Q: What does DFT (LDA) give for rhombohedral Al2Cs2O3S (#166) (+1.5% (0001) biaxial strain)?
A: The mean electron effective mass is 0.33 m_e.

Task: estimate the DFT-PBEsol result for ferroelectric LiTaO3 (R3c) (+0.5% uniaxial strain along [11-20]).
Answer: mean electron effective mass 0.93 m_e

Q: What does DFT (r2SCAN) give for a freestanding sheet of HfSSe (uniaxial Δa/a0 = +3.2% at fixed transverse dimensions, with a the shortest lattice vector) (remark: doubtful)?
A: The mean electron effective mass is 0.41 m_e.

Q: What does DFT-PBEsol give for GeMnO3 ilmenite (external pressure of 15 GPa)?
A: The mean electron effective mass is 0.35 m_e.

Q: What does DFT (LDA) give for orthorhombic F4Te (#19)?
A: The mean electron effective mass is 1.16 m_e.

Task: estimate the DFT-PBEsol result for tetragonal Ba3Hf2O9Zr (#123).
Answer: mean electron effective mass 0.49 m_e

Q: What does DFT-PBE give for rhombohedral LaO6SbZn2 (#148)?
A: The mean electron effective mass is 0.40 m_e.

Q: What does DFT-PBE give for monoclinic B2NP (#8)?
A: The mean electron effective mass is 0.47 m_e.

Q: What does DFT-PBEsol give for rhombohedral ordered Mg0.4Zn0.6O (#160)?
A: The mean electron effective mass is 0.23 m_e.

Q: What does DFT (LDA) give for Ge2Sc2Te5 (P-3m1)?
A: The mean electron effective mass is 0.51 m_e.

Q: What does DFT (r2SCAN) give for orthorhombic ordered Zr0.75Hf0.25O2 (#38)?
A: The mean electron effective mass is 0.87 m_e.

Task: estimate the DFT-PBEsol result for Ga3P2As (P3m1) (+1.6% biaxial strain in the (0001) plane, other dimensions held).
Answer: mean electron effective mass 0.07 m_e